Simulation summary

Hg2GeSiP4 in I-4 by r2SCAN meta-GGA => magnetization M 0.00 Bohr magnetons per atom
cubic BAs in F-43m by r2SCAN meta-GGA => magnetization M 0.00 Bohr magnetons per atom
Ac2TlIn in Fm-3m by r2SCAN meta-GGA => magnetization M 0.00 Bohr magnetons per atom
FeNb3Se6 in P6322 by r2SCAN meta-GGA => magnetization M 0.00 Bohr magnetons per atom
Ag5CdCl8 in I-4 by r2SCAN+rVV10 => magnetization M 0.00 Bohr magnetons per atom
Tl4As2S5 in Cm by r2SCAN+rVV10 => magnetization M 0.00 Bohr magnetons per atom
YSc3O6 in Ia-3 by r2SCAN meta-GGA => magnetization M 0.00 Bohr magnetons per atom
GaTeCl in Pnnm by r2SCAN+rVV10 => magnetization M 0.00 Bohr magnetons per atom
SbN in Cmc21 by r2SCAN+rVV10 => magnetization M 0.00 Bohr magnetons per atom
CdBe2Te3 in Cmc21 by r2SCAN+rVV10 => magnetization M 0.00 Bohr magnetons per atom
CuNiSe2 in P-1 by r2SCAN meta-GGA (remark: the magnetic order is undecided) => magnetization M 0.00 Bohr magnetons per atom
SrLaPt in Pmmn by r2SCAN+rVV10 => magnetization M 0.00 Bohr magnetons per atom
Sc8Te3 in C2/m by r2SCAN+rVV10 (remark: the magnetic order is undecided) => magnetization M 0.01 Bohr magnetons per atom
Li2Sn3(P2O7)2 in P-1 by HSE06 hybrid DFT => magnetization M 0.00 Bohr magnetons per atom
Zn2TeS in I-42d by r2SCAN meta-GGA => magnetization M 0.00 Bohr magnetons per atom
VFe64Si63 in Pm-3m by r2SCAN meta-GGA => magnetization M 0.00 Bohr magnetons per atom
Zn7Ni8PdO16 in R-3m by r2SCAN+U => magnetization M 0.06 Bohr magnetons per atom
MnIn15Te8S16 in Cm by HSEsol => magnetization M 0.10 Bohr magnetons per atom
Ca3PtZn2 in Pnma by r2SCAN meta-GGA => magnetization M 0.00 Bohr magnetons per atom
Cu2NiMn3O8 in P4332 by r2SCAN meta-GGA => magnetization M 0.50 Bohr magnetons per atom; vs experiment: CuNi0.5Mn1.5O4 (alloy, spinel): saturation moment per atom 0.45 μB (4.2 K)
Pd3Te2 in Cmcm by r2SCAN meta-GGA => magnetization M 0.00 Bohr magnetons per atom
BaWTeO5F2 in P21/c by r2SCAN+rVV10 => magnetization M 0.00 Bohr magnetons per atom
Cu8Cd4Sn3TaTe8Se8 in Imm2 by r2SCAN+rVV10 => magnetization M 0.00 Bohr magnetons per atom
AgCd2AlSe2S2 in Cm by r2SCAN+rVV10 => magnetization M 0.00 Bohr magnetons per atom
Ba3Y4O9 in R32 by r2SCAN+rVV10 => magnetization M 0.00 Bohr magnetons per atom
LaAgOS in P4/nmm by r2SCAN+rVV10 => magnetization M 0.00 Bohr magnetons per atom
SrCoRuO5 in C2/c by r2SCAN+U => magnetization M 0.12 Bohr magnetons per atom
Sc2Pd3Sn in P-3m1 by r2SCAN meta-GGA => magnetization M 0.00 Bohr magnetons per atom
InV2O6 in C2/m by HSE06 hybrid DFT => magnetization M 0.00 Bohr magnetons per atom
NiSi in Pmmn by r2SCAN meta-GGA => magnetization M 0.00 Bohr magnetons per atom
Sm2CoGa8 in P4/mmm by DFT (PBEsol) (remark: 4f moments left out) => magnetization M 0.00 Bohr magnetons per atom
SnSb4Se4 in P-3m1 by r2SCAN+rVV10 => magnetization M 0.00 Bohr magnetons per atom